GGA-PBE run on ordered Sn0.5Ge0.5Se (R-3m), +1.8% shear strain between [11-20] and [1-100] finished: elastic strain energy = 0.920 meV atom⁻¹, shear stress = 0.669 GPa
PET-MAD-S 1.6 (machine-learned potential) run on HfPtS2Te2, 2D sheet, +3% uniaxial strain in its plane, at right angles to a shortest lattice vector, other dimensions held finished: elastic strain energy = 4.608 meV atom⁻¹, 2D uniaxial stress σ (positive in tension) = 1.234 N/m
PET-OMat-S (machine-learned potential) run on Sr2FeOsO6 (Fm-3m), +3% biaxial strain in the (111) plane, other dimensions held finished: elastic strain energy = 24.18 meV atom⁻¹, mean in-plane stress σ_∥ (positive = tensile) = 9.751 GPa
CHGNet 0.3.0 (machine-learned potential) run on AgBiCrMoO8 (I-4), -2% biaxial strain in the (110) plane finished: elastic strain energy = 2.949 meV atom⁻¹, mean in-plane stress σ_∥ (positive = tensile) = -1.700 GPa
PET-OMAD-S (machine-learned potential) run on Si2CGe (Cm), +1.2% uniaxial strain along [100] finished: elastic strain energy = 1.144 meV atom⁻¹, stress along the uniaxial loading direction (positive for tension) = 2.082 GPa
GGA-PBE run on Li2ZnCdP2 (P-4m2), -2% uniaxial strain along [100] finished: elastic strain energy = 2.420 meV atom⁻¹, stress along the uniaxial loading direction (positive for tension) = -2.182 GPa
LDA run on AuO2 (Cmcm), -1.5% biaxial strain in the (001) plane (remark: doubtful: it relaxed to a cell whose proportions differ from the given one's by over 8%) finished: elastic strain energy = 4.961 meV atom⁻¹, mean in-plane stress σ_∥ (positive = tensile) = -4.667 GPa
MACE-MPA-0 (machine-learned potential) run on SrCeH6 (R-3m), +3.38% shear strain between [0001] and [1-100] finished: elastic strain energy = 1.692 meV atom⁻¹, shear stress = 1.541 GPa
Stillinger-Weber (force field) run on Zn6S2Se3Te (P3m1), +3% shear strain between [0001] and [1-100] finished: elastic strain energy = 1.923 meV atom⁻¹, shear stress = 0.882 GPa
LDA run on CdSn5O6 (Cm), +1.5% uniaxial strain along [100], other dimensions held finished: elastic strain energy = 1.199 meV atom⁻¹, stress along the uniaxial loading direction (positive for tension) = 1.462 GPa
GGA-PBE run on Pb2HfTiO6 (Pmm2), +1.6% biaxial strain in the (001) plane finished: elastic strain energy = 3.999 meV atom⁻¹, mean in-plane stress σ_∥ (positive = tensile) = 3.088 GPa
PBE+D3 run on InGaAlSb3 (Imm2), -0.5% uniaxial strain along [001] finished: elastic strain energy = 0.122 meV atom⁻¹, stress along the uniaxial loading direction (positive for tension) = -0.237 GPa
SevenNet-l3i5 (machine-learned potential) run on ordered In0.5Al0.5P0.5As0.5 (R3m), -1.5% biaxial strain in the (0001) plane finished: elastic strain energy = 4.432 meV atom⁻¹, mean in-plane stress σ_∥ (positive = tensile) = -1.951 GPa
GGA-PBEsol run on Sc2InGa3N6 (Pm), -1.5% biaxial strain in the (010) plane finished: elastic strain energy = 7.002 meV atom⁻¹, mean in-plane stress σ_∥ (positive = tensile) = -7.033 GPa
rigid-ion Morse (force field) run on ordered Zr0.5Ti0.5O2 (Cmmm), +0.5% biaxial strain in the (001) plane finished: elastic strain energy = 0.837 meV atom⁻¹, mean in-plane stress σ_∥ (positive = tensile) = 2.294 GPa
MACE-MPA-0 (machine-learned potential) run on tetragonal PtS, +1.5% biaxial strain in the (100) plane finished: elastic strain energy = 6.255 meV atom⁻¹, mean in-plane stress σ_∥ (positive = tensile) = 3.443 GPa